Compound & Symmetry & System & Method & Result \\
\hline
PbI2 & Fd-3m & carriers: holes & hybrid DFT (HSE06) & hole mass m$_{h}$ along the lowest-mass direction with the HSE06 hybrid functional 2.78 m_e; HSE06 hole effective mass along the heaviest direction 2.78 m_e; assured HSE06 hole DOS effective mass 10.82 m_e; p-type Fermi surface complexity factor calculated with the HSE06 hybrid functional 7.7; assured HSE06 complexity factor for holes 7.7; smallest HSE06-calculated vertical energy distance from the hole band to the next band near the VB edge 0.12 eV \\
ordered Mg$_{0.4}$Cd$_{0.2}$Zn$_{0.4}$S & Pmm2 & carriers: holes & hybrid DFT (HSE06) & hole mass m$_{h}$ along the lowest-mass direction with the HSE06 hybrid functional 0.30 m_e; assured HSE06 hole DOS effective mass 1.07 m_e; p-type Fermi surface complexity factor calculated with the HSE06 hybrid functional 1.9; assured HSE06 complexity factor for holes 1.9; smallest HSE06-calculated vertical energy distance from the hole band to the next band near the VB edge 0.12 eV \\
Cu2Al2Te3Se & C2 & carriers: holes & hybrid DFT (HSE06) & hole mass m$_{h}$ along the lowest-mass direction with the HSE06 hybrid functional 0.38 m_e; HSE06 hole effective mass along the heaviest direction 0.85 m_e; assured HSE06 hole DOS effective mass 0.52 m_e; p-type Fermi surface complexity factor calculated with the HSE06 hybrid functional 0.9; assured HSE06 complexity factor for holes 0.9; smallest HSE06-calculated vertical energy distance from the hole band to the next band near the VB edge 0.06 eV \\
AgCuMgSiTe$_{4}$ & Pc & carriers: holes & hybrid DFT (HSE06) & hole mass m$_{h}$ along the lowest-mass direction with the HSE06 hybrid functional 0.33 m_e; HSE06 hole effective mass along the heaviest direction 0.99 m_e; assured HSE06 hole DOS effective mass 0.50 m_e; p-type Fermi surface complexity factor calculated with the HSE06 hybrid functional 0.9; assured HSE06 complexity factor for holes 0.9; smallest HSE06-calculated vertical energy distance from the hole band to the next band near the VB edge 0.04 eV \\
Zn2Al2Te5 & C2 & carriers: holes & hybrid DFT (HSE06) & hole mass m$_{h}$ along the lowest-mass direction with the HSE06 hybrid functional 0.24 m_e; HSE06 hole effective mass along the heaviest direction 1.29 m_e; assured HSE06 hole DOS effective mass 0.48 m_e; p-type Fermi surface complexity factor calculated with the HSE06 hybrid functional 1.2; assured HSE06 complexity factor for holes 1.2; smallest HSE06-calculated vertical energy distance from the hole band to the next band near the VB edge 0.09 eV \\
AgAlBeTe$_{3}$ & Cc & carriers: holes & hybrid DFT (HSE06) & hole mass m$_{h}$ along the lowest-mass direction with the HSE06 hybrid functional 0.26 m_e; HSE06 hole effective mass along the heaviest direction 1.01 m_e; assured HSE06 hole DOS effective mass 0.52 m_e; p-type Fermi surface complexity factor calculated with the HSE06 hybrid functional 1.1; assured HSE06 complexity factor for holes 1.1; smallest HSE06-calculated vertical energy distance from the hole band to the next band near the VB edge 0.08 eV \\